Simulation summary

Crystal	Space group	Case	Functional	Result
Sr2CuO2F2	I4/mmm	-	HSE06	density of states within about 0.2 eV of the Fermi level 0.081 states/eV per atom
ordered Ta2Ga0.5In0.5C	P-6m2	-	WC	density of states within about 0.2 eV of the Fermi level 0.408 states/eV per atom
YScAgIn	F-43m	-	TPSS	density of states within about 0.2 eV of the Fermi level 0.952 states/eV per atom; mean Fermi velocity 2.210 10⁵ m/s
Pd4Se	P-421c	+1.2% uniaxial strain along [001]	PBEsol	density of states within about 0.2 eV of the Fermi level 0.456 states/eV per atom; energy relative to the unstrained cell 0.583 meV/atom; uniaxial stress, positive in tension 0.969 GPa
WTa2S5Te	P3m1	-	r2SCAN+D3(BJ)	density of states within about 0.2 eV of the Fermi level 0.690 states/eV per atom
ordered SrInP0.5As0.5	P-6m2	on the lattice of Sr2Au2PAs	r2SCAN	density of states within about 0.2 eV of the Fermi level 0.467 states/eV per atom
Ga5Si	P-62m	on the lattice of Al5Si	AM05	density of states within about 0.2 eV of the Fermi level 0.393 states/eV per atom
MoPdNi4	F-43m	-	HSE06	density of states within about 0.2 eV of the Fermi level 0.535 states/eV per atom
FeCd2	Cmcm	on the lattice of FeZn2	r2SCAN	density of states within about 0.2 eV of the Fermi level 0.318 states/eV per atom; spin polarisation near the Fermi level -22.90 %; largest spin moment on one atom 2.546 μB
L10 VPt	-	+2% biaxial strain in the (001) plane	LAK	density of states within about 0.2 eV of the Fermi level 0.736 states/eV per atom; mean Fermi velocity 4.189 10⁵ m/s; energy relative to the unstrained cell 15.28 meV/atom; mean in-plane stress, positive in tension 8.357 GPa
Tl2Ga2AlSb5	R3m	-	r2SCAN+SOC	density of states within about 0.2 eV of the Fermi level 0.042 states/eV per atom
YMn2Ga2C	P4/mmm	-	OFR2	density of states within about 0.2 eV of the Fermi level 0.534 states/eV per atom; spin polarisation near the Fermi level 26.40 %; largest spin moment on one atom 2.712 μB
TiVCN	P4mm	-	revTPSS	density of states within about 0.2 eV of the Fermi level 0.545 states/eV per atom
TaRu3RhAl3	Amm2	-	rSCAN	density of states within about 0.2 eV of the Fermi level 0.292 states/eV per atom
NiAs-type AuSn	-	-	LAK	density of states within about 0.2 eV of the Fermi level 0.306 states/eV per atom; mean Fermi velocity 11.84 10⁵ m/s
LuHfZr2	Cmmm	on the lattice of ScHfZr2	HSE06	density of states within about 0.2 eV of the Fermi level 1.072 states/eV per atom; mean Fermi velocity 4.387 10⁵ m/s
ZrZn5Ga	P4/mmm	-	r2SCAN+SOC	density of states within about 0.2 eV of the Fermi level 0.506 states/eV per atom
TiMoC2	R3m	-	MGGAC	density of states within about 0.2 eV of the Fermi level 0.047 states/eV per atom
Sc2HfSe4	Cmmm	-	PBEsol+SOC	density of states within about 0.2 eV of the Fermi level 0.462 states/eV per atom
WAs2	C2/m	-	PBEsol	density of states within about 0.2 eV of the Fermi level 0.385 states/eV per atom
Ta2Ti4C3	P3m1	-	PBEsol	density of states within about 0.2 eV of the Fermi level 0.961 states/eV per atom
Hf2WAl3	R-3m	-	optB86b-vdW	density of states within about 0.2 eV of the Fermi level 0.655 states/eV per atom
Zr2Au2GaAl	P-6m2	-	HISS	density of states within about 0.2 eV of the Fermi level 0.514 states/eV per atom
ordered Ge0.5Sn0.5	Pmna	on the lattice of SiSn	LDA	density of states within about 0.2 eV of the Fermi level 0.068 states/eV per atom
ZnPt5P	P4/mmm	-	PBEsol	density of states within about 0.2 eV of the Fermi level 0.425 states/eV per atom
MgZr3As	Pm-3m	-	PBEsol+SOC	density of states within about 0.2 eV of the Fermi level 0.769 states/eV per atom
Ga2AlNSb2	Imm2	-	LAK	density of states within about 0.2 eV of the Fermi level 0.101 states/eV per atom
W2S	P4/nmm	on the lattice of Nb2S	LDA	density of states within about 0.2 eV of the Fermi level 0.869 states/eV per atom
WTlOBr4	C2/m	+1.6% biaxial strain in the (100) plane, other dimensions held	LDA	density of states within about 0.2 eV of the Fermi level 0.875 states/eV per atom
AgInSn2	P4/mmm	+4.5% shear strain between [100] and [001]	AM05	density of states within about 0.2 eV of the Fermi level 0.381 states/eV per atom; mean Fermi velocity 9.529 10⁵ m/s; shear stress 0.368 GPa
In4RhCu	I422	-	MS-B86bl	density of states within about 0.2 eV of the Fermi level 0.409 states/eV per atom
Ti2S3Te	P3m1	-	HSE06	density of states within about 0.2 eV of the Fermi level 0.259 states/eV per atom